First-principles data

amorphous Si3N4 with 4.3 NH2 and 4.3 NH per nm², reaction [C5H7O2]* + Hf(MeCp)2Me(OMe) → Me* + [C5H7O2]Hf(MeCp)2(OMe) (Hf(MeCp)2Me(OMe) = methoxo(methyl)bis(methylcyclopentadienyl)hafnium) at a full inhibitor layer of acetylacetone (enol) (bound by Hacac + NH2* → C5H7O2* + NH3; 3.4 per nm²), 1.16 nm² cell, gas at 10 Pa | transition-state theory on rev-vdW-DF2//r2SCAN+rVV10 (remark: not checked against measurements; from a constrained structure, not a true saddle; its edge-sharing tetrahedra may be unusually reactive; one patch of a glass that a learned potential made; the slab has a lower form; with estimated vibrations) | Arrhenius activation energy referenced to the adsorbed state at 250 °C 5.91 eV | common logarithm of the forward reaction rate coefficient (per second, from the adsorbed state) at 250 °C -47.1 | log10 of the fraction of impinging molecules that react at 250 °C -60.0
non-crystalline HfO2 with 6.7 surface OH groups per square nanometer, reaction O-H* + HfCp2Cl2 → O-Hf(C5H5)2Cl* + HCl (HfCp2Cl2 = dichlorobis(cyclopentadienyl)hafnium) at a full inhibitor layer of bis(dimethylamino)dimethylsilane (bound by SiMe2(NMe2)2 + H* → SiC4H12N* + C2H7N; 1.7 per nm²), less one molecule per cell,, supercell area 1.19 nm², p_gas = 10 Pa | transition-state theory on ωB97M-V//r2SCAN+rVV10 (remark: not checked against measurements; from a constrained structure, not a true saddle; one patch of a glass that a learned potential made; with estimated vibrations) | Arrhenius activation energy referenced to the adsorbed state at 250 °C 1.50 eV | common logarithm of the forward reaction rate coefficient (per second, from the adsorbed state) at 250 °C -1.1 | log10 of the fraction of impinging molecules that react at 250 °C -5.7